DFT results

compound	space group	case	functional	remark	result
gas-phase reaction CoCp2 + NH3 → CoCp(NH2) + CpH	-	-	transition-state theory on ωB97M-V//PBE0-D3(BJ)	not checked against measurements; a ground state's spin is unsure; the products need a change of spin; the barrier from the reactants' complex may be much higher	log10 of the rate per molecule in s⁻¹ under 100 Pa of the co-reactant (200 °C) -13.2; log10 of the rate per molecule in s⁻¹ under 100 Pa of the co-reactant (300 °C) -10.4; log10 of the rate per molecule in s⁻¹ under 100 Pa of the co-reactant (400 °C) -8.4
pristine RuAl (110) facet	-	surface Al atom (bonded to 6 Ru and 4 Al, and to Ta of the adsorbate; 0.1 Å below the adsorbate-free surface's top heavy atom; one of 2 alike) beside intact adsorbed Ta(NMe2)5, coverage 1.00 per nm²	r2SCAN ΔSCF on r2SCAN+rVV10 geometries	its lab check passed, but had no case like this; its calibration, in a metal, may not carry over; at best metastable, as a reacted form is lower	core-level Al 2p3/2 binding energy (from the Fermi level, calibrated to one measured line) 71.69 eV
gaseous La(iPrCp)2	-	name: bis(isopropylcyclopentadienyl)lanthanum	ωB97M-V//ωB97X-D3(BJ)	not checked against measurements; a ground state's spin is unsure; spin-contaminated	adiabatic electron affinity 0.38 eV; anion vertical detachment energy 0.35 eV
am-InGaZnO4	-	O atom (neighbours Ga at 1.85 Å (which has 4 O), Zn at 1.94 Å (4 O), Ga at 1.95 Å (5 O)), defect-free, quenched sample 8	r2SCAN ΔSCF	not checked against measurements; a learned potential made the glass	core-level O 1s binding-energy shift (relative to its element's mean in the defect-free film) -0.45 eV
beta-Si3N4	-	interstitial magnesium atom (Mg(i)), charge +2, no free-carrier scattering, 1e20 defects/cm³, averaged over directions	PBEsol (partly with r2SCAN force constants) + T-matrix and Boltzmann transport	the same calculation in r2SCAN missed its lab check on dopants that give free carriers; the defect's scattering is probably a little low; this method makes the pure crystal's conductivity far too high; rough, as an atom is too loosely held to be harmonic	lattice thermal conductivity at 200 K 176 W/(m K); lattice thermal conductivity at 400 K 85.9 W/(m K); lattice thermal conductivity at 600 K 55.9 W/(m K)
second transition state in the aqueous oxidation of the Ge-Si bond of GeH2(SiH3)-SiH3 (a cluster model of SiGe) by HO2⁻	-	2 further explicit waters, etchant at 1 mol/L, multistep oxidation; at this point: Ge-O forms, Ge-Si breaks and O-O breaks	ωB97M-V/SMD//B3LYP-D4	-	Ge-Si Wiberg bond order (bond to the leaving group) 0.58; intrinsic atomic orbital charge on the central Ge -0.09 e; intrinsic atomic orbital charge on the leaving Si 0.76 e; Ge-O Wiberg bond order (forming bond) 0.13
gas-phase reaction SiH2Cl2 + H2O → SiHCl2(OH) + H2	-	-	PBE0-D3(BJ)	not checked against measurements; the barrier from the reactants' complex may be much higher	activation enthalpy at 298 K (one step, from separated reactants) 123.8 kJ/mol; activation entropy at 298 K and 1 bar (one step, from separated reactants) -143 J/(mol K)
dissociative ionization of gaseous GaO by electron impact to form Ga⁺ + O + 2 e⁻	-	-	ωB97M-V//ωB97X-D3(BJ)	not checked against measurements	thermochemical threshold energy at 0 K 9.94 eV
Hf0.5Zr0.5O2 (polar orthorhombic, No. 29) doped with Ge and Ti on 3.12% and 3.12% of the cation sites respectively	-	stress-free, one quasi-random Hf15Zr15GeTiO64 cell	HSE06 hybrid DFT	-	mean static permittivity (at fixed strain) 25.1; static permittivity along the long axis a (at fixed strain) 20.3; static permittivity along b (at fixed strain) 27.7; static permittivity along the polar axis c (at fixed strain) 27.4
gaseous RuH(OSi(NH2)3)(cymene)	-	cymene: p-cymene	ωB97X-D3(BJ)	-	dipole moment 4.09 D
4H-SiC	-	complex formed by a fluorine-on-carbon substitution and a nitrogen-on-carbon substitution (FC–NC), 4H polytype, charge +1, spin 1/2, on the hexagonal site of C and the quasi-cubic site of C, about C1 symmetry, nucleus: C with 4 Si at 1.86 to 1.90 Å, 1.86 Å from the atom with the most spin	PBEsol on HSE06 geometries	this charge is never the stable one	isotropic ¹³C hyperfine coupling a 27.6 MHz; axial ¹³C hyperfine coupling b (A∥ = a + 2b) 3.71 MHz; net spin on the atom (in its Voronoi cell) 0.051 electrons
HfRhSn intermetallic	No. 189	r2SCAN structure	LAK + Boltzmann transport with a constant mean free path	the same calculation in r2SCAN missed its lab check; so anisotropic that a polycrystal's value can lie far from the mean; numerically unsure, as it hardly conducts in one direction	apparent carrier density from the size of the mean Hall coefficient at 295 K 0.117 ×10²² cm⁻³